DFT results

Task: estimate the HISS result for C on O's site with added H near the interface of amorphous SiO2 on amorphous InGaZnO4 (model 2) (3.4 Å into the amorphous InGaZnO4 from interface 2) (remark: one site in one model; a metastable level in HSE06; the same calculation in HSE06 missed its lab check).
Answer: 0/-1 CTL referenced to the VBM of amorphous InGaZnO₄ 2.40 eV